Simulation summary

Task: estimate the ωB97M-V//ωB97X-D3(BJ) result for gaseous V(SH)3 (name: tris(sulfanyl)vanadium) (remark: spin-contaminated).
Answer: proportion of V 3d character in the vertically ionised molecular orbital 84 %, proportion of S 3p character in the vertically ionised molecular orbital 7 %, proportion of V 4s character in the vertically ionised molecular orbital 7 % and r_rms (ionized orbital, vertical ionization) 1.1 Å

Task: estimate the ωB97M-V//ωB97X-D3(BJ) result for gaseous VCl3(OEt) (name: trichloro(ethoxo)vanadium).
Answer: proportion of V 3d character in the vertically ionised molecular orbital 70 %, proportion of Cl 3p character in the vertically ionised molecular orbital 23 %, share of the vertical-ionization hole orbital not accounted for by the isolated atoms' occupied shells 4 % and r_rms (ionized orbital, vertical ionization) 1.4 Å